Within PET-MAD-S 1.6 (machine-learned potential), thenardite (anhydrous sodium sulfate) (uniaxial [100] strain of +3%, laterally clamped) is found to have a total energy per atom referenced to zero strain of 2.807 meV atom⁻¹ and a uniaxial stress σ (positive in tension) of 2.294 GPa.